Simulation summary

TeSe (space group P2_12_12_1) by r2SCAN+rVV10 => 44 component of the elastic stiffness tensor in Voigt notation 6.3 GPa, 55 component of the elastic stiffness tensor in Voigt notation 6.2 GPa, 66 component of the elastic stiffness tensor in Voigt notation 1.6 GPa
Mn3Cr2V(PO4)6 (space group P1) by r2SCAN+U => 44 component of the elastic stiffness tensor in Voigt notation 50.7 GPa, 55 component of the elastic stiffness tensor in Voigt notation 45.4 GPa, 66 component of the elastic stiffness tensor in Voigt notation 50.9 GPa, 14 component of the elastic stiffness tensor in Voigt notation -8.9 GPa, 15 component of the elastic stiffness tensor in Voigt notation -5.0 GPa, 16 component of the elastic stiffness tensor in Voigt notation -3.6 GPa
ScAu2Zn (space group Fm-3m) by r2SCAN => 11 component of the elastic stiffness tensor in Voigt notation 139 GPa, 12 component of the elastic stiffness tensor in Voigt notation 114 GPa, 44 component of the elastic stiffness tensor in Voigt notation 33.1 GPa
C9H14O5 (space group P21) by r2SCAN+rVV10 => 46 component of the elastic stiffness tensor in Voigt notation 0.2 GPa
NaReO4 (space group I41/a) by r2SCAN => 16 component of the elastic stiffness tensor in Voigt notation 0.0 GPa
NaLiB2N2H10 (space group P-1) by r2SCAN => 11 component of the elastic stiffness tensor in Voigt notation 22.1 GPa, 12 component of the elastic stiffness tensor in Voigt notation 11.0 GPa, 13 component of the elastic stiffness tensor in Voigt notation 13.8 GPa, 22 component of the elastic stiffness tensor in Voigt notation 19.8 GPa, 23 component of the elastic stiffness tensor in Voigt notation 12.7 GPa, 33 component of the elastic stiffness tensor in Voigt notation 39.3 GPa
MgHf2O5 (space group Cmcm) by r2SCAN => 11 component of the elastic stiffness tensor in Voigt notation 299 GPa, 12 component of the elastic stiffness tensor in Voigt notation 135 GPa, 13 component of the elastic stiffness tensor in Voigt notation 84.9 GPa, 22 component of the elastic stiffness tensor in Voigt notation 284 GPa, 23 component of the elastic stiffness tensor in Voigt notation 86.6 GPa, 33 component of the elastic stiffness tensor in Voigt notation 260 GPa
LaBi2Cu2O4S2 (space group I4/mmm) by r2SCAN+rVV10 => 11 component of the elastic stiffness tensor in Voigt notation 150 GPa, 12 component of the elastic stiffness tensor in Voigt notation 68.9 GPa, 13 component of the elastic stiffness tensor in Voigt notation 51.7 GPa, 33 component of the elastic stiffness tensor in Voigt notation 87.8 GPa, 44 component of the elastic stiffness tensor in Voigt notation 28.1 GPa, 66 component of the elastic stiffness tensor in Voigt notation 60.1 GPa
MnCr2VO6 (space group P1) by r2SCAN+U => 44 component of the elastic stiffness tensor in Voigt notation 103 GPa, 55 component of the elastic stiffness tensor in Voigt notation 99.6 GPa, 66 component of the elastic stiffness tensor in Voigt notation 91.7 GPa, 14 component of the elastic stiffness tensor in Voigt notation -3.8 GPa, 15 component of the elastic stiffness tensor in Voigt notation 4.4 GPa, 16 component of the elastic stiffness tensor in Voigt notation -2.6 GPa
Mg3IrGa3 (space group C2/m) by r2SCAN => 46 component of the elastic stiffness tensor in Voigt notation 2.5 GPa
Ca2Mg3Pt2 (space group C2/m) by r2SCAN => 11 component of the elastic stiffness tensor in Voigt notation 82.8 GPa, 12 component of the elastic stiffness tensor in Voigt notation 41.8 GPa, 13 component of the elastic stiffness tensor in Voigt notation 36.8 GPa, 22 component of the elastic stiffness tensor in Voigt notation 96.2 GPa, 23 component of the elastic stiffness tensor in Voigt notation 54.3 GPa, 33 component of the elastic stiffness tensor in Voigt notation 90.7 GPa
La6SnTe5 (space group C2/m) by r2SCAN+rVV10 => 44 component of the elastic stiffness tensor in Voigt notation 49.7 GPa, 55 component of the elastic stiffness tensor in Voigt notation 49.8 GPa, 66 component of the elastic stiffness tensor in Voigt notation 32.4 GPa, 15 component of the elastic stiffness tensor in Voigt notation -24.5 GPa, 25 component of the elastic stiffness tensor in Voigt notation 24.1 GPa, 35 component of the elastic stiffness tensor in Voigt notation 0.0 GPa
MgNbPd4 (space group C2/m) by r2SCAN => 46 component of the elastic stiffness tensor in Voigt notation -18.4 GPa
Y2Ag2Te3S (space group Cm) by r2SCAN+rVV10 => 44 component of the elastic stiffness tensor in Voigt notation 29.2 GPa, 55 component of the elastic stiffness tensor in Voigt notation 25.7 GPa, 66 component of the elastic stiffness tensor in Voigt notation 19.7 GPa, 15 component of the elastic stiffness tensor in Voigt notation -0.7 GPa, 25 component of the elastic stiffness tensor in Voigt notation -0.6 GPa, 35 component of the elastic stiffness tensor in Voigt notation -0.8 GPa
La8PdAl2 (space group C2/m) by r2SCAN => 46 component of the elastic stiffness tensor in Voigt notation 2.9 GPa
Ca2Ag2In3 (space group C2/m) by r2SCAN => 46 component of the elastic stiffness tensor in Voigt notation 1.6 GPa
BiMgF6 (space group R-3) by r2SCAN => 15 component of the elastic stiffness tensor in Voigt notation -5.3 GPa
CsInBr3 (space group P-1) by r2SCAN+rVV10 => 44 component of the elastic stiffness tensor in Voigt notation 4.8 GPa, 55 component of the elastic stiffness tensor in Voigt notation 4.9 GPa, 66 component of the elastic stiffness tensor in Voigt notation 5.1 GPa, 14 component of the elastic stiffness tensor in Voigt notation 0.3 GPa, 15 component of the elastic stiffness tensor in Voigt notation 2.4 GPa, 16 component of the elastic stiffness tensor in Voigt notation -0.7 GPa
FeMoO4Cl (space group P4/nmm) by r2SCAN+U => 11 component of the elastic stiffness tensor in Voigt notation 128 GPa, 12 component of the elastic stiffness tensor in Voigt notation 52.3 GPa, 13 component of the elastic stiffness tensor in Voigt notation 23.0 GPa, 33 component of the elastic stiffness tensor in Voigt notation 19.7 GPa, 44 component of the elastic stiffness tensor in Voigt notation 7.4 GPa, 66 component of the elastic stiffness tensor in Voigt notation 36.5 GPa
FeTiO3 (space group P1) by r2SCAN+U => 45 component of the elastic stiffness tensor in Voigt notation 1.2 GPa, 46 component of the elastic stiffness tensor in Voigt notation 6.2 GPa, 56 component of the elastic stiffness tensor in Voigt notation -0.2 GPa
GaSiAsSe (space group P3m1) by r2SCAN+rVV10 => 11 component of the elastic stiffness tensor in Voigt notation 128 GPa, 12 component of the elastic stiffness tensor in Voigt notation 28.7 GPa, 13 component of the elastic stiffness tensor in Voigt notation 12.2 GPa, 33 component of the elastic stiffness tensor in Voigt notation 27.1 GPa, 44 component of the elastic stiffness tensor in Voigt notation 8.7 GPa, 14 component of the elastic stiffness tensor in Voigt notation -5.0 GPa
Sc4Zr5 (space group I4/mmm) by r2SCAN => 11 component of the elastic stiffness tensor in Voigt notation 125 GPa, 12 component of the elastic stiffness tensor in Voigt notation 29.5 GPa, 13 component of the elastic stiffness tensor in Voigt notation 57.3 GPa, 33 component of the elastic stiffness tensor in Voigt notation 95.4 GPa, 44 component of the elastic stiffness tensor in Voigt notation 48.5 GPa, 66 component of the elastic stiffness tensor in Voigt notation 16.6 GPa
MnNi4Sb (space group C2/m) by r2SCAN => 46 component of the elastic stiffness tensor in Voigt notation -5.5 GPa
Y6As2P3Te (space group C2/m) by r2SCAN => 46 component of the elastic stiffness tensor in Voigt notation -9.0 GPa